Simulation summary

RbNiInCl6 [P312], neutral In interstitial, 27-atom cell by r²SCAN → M_tot per cell 5 μB, largest single-site spin moment (m_max) 1.433 μB
YRuZn2 [I4/mmm, no. 139], (100) slab, 6.0 Å film by PET-OMat-S (machine-learned potential) → surface formation energy 1.3 J/m^2
Ta5W4Pt [P4/mmm], (110) surface, 4.6 Å film by GGA-PBEsol → near-Fermi-level density of states (DOS, window half-width ≈ 0.2 eV) 1.107 states/eV per atom
Ca2RhAl3 [R-3m, no. 166] by rMS-RPBEl → near-Fermi-level density of states (DOS, window half-width ≈ 0.4 eV) 0.492 states/eV per atom
CsMnVCl6 [P312, no. 149], (11-20) slab, 9.5 Å film by r²SCAN → CBM depth below vacuum 5.6 eV
HfZr2O [Pnna, no. 52], neutral O-site vacancy (V_O), 32-atom cell by r²SCAN+D3(BJ) → near-Fermi-level density of states (DOS, window half-width ≈ 0.4 eV) 0.545 states/eV per atom
Ta4Ir5 [I4/mmm, no. 139], Ag at the Ir position (Ag_Ir) (next to 6 Ir and 6 Ta), 1 in 15 by GGA-PBEsol → substitutional energy 2.4 eV
Nb2VMo [F-43m, no. 216], neutral vanadium-on-Nb antisite (next to 4 Mo and 4 Nb), 32-atom cell, from the pure elements by HSE (remark: doubtful: it includes the strain energy of another functional's geometry) → ΔEf 0.1 eV